First-principles data

## methylated amorphous SiO2 (a model of SiOCH), with 2.8 Si-CH3 and 1.4 OH per nm², carrying the product of O-H* + Ru(cymene)(chd) → O-Ru(cymene)(chd·H)*, reaction Ru(cymene)(chd·H)* + H2 → RuH(cymene)(chd·H)* + H* (with that H on an atom that held the fragment), 1.45 nm² cell
r²SCAN+rVV10 results
remark: not checked against measurements; a product has no bond to the surface, and might desorb; one patch of a glass that a learned potential made; other bonds change too; the slab may have a lower form
adsorbed-product state energy with respect to the isolated reactants: -0.58 eV

## a-InGaZnO4, O atom (bonded to 1 In, 1 Ga and 1 Zn; 3.55 Å from the defect) at an O vacancy holding one H (charge -1; as H on metal; the missing O was bonded to 1 In, 1 Ga and 2 Zn; nearest metals Zn at 1.9 Å, Zn at 2.1 Å, In at 2.7 Å, Ga at 2.7 Å and Zn at 3.1 Å)
LAK on r²SCAN geometries results
remark: such values missed their lab check; a learned potential made the glass; metals trap two of the electrons, and in HSE06 such forms are almost never as stable as charge +1; the sign means little, as η is near 1
¹⁷O QCC (C_Q): -4.36 MHz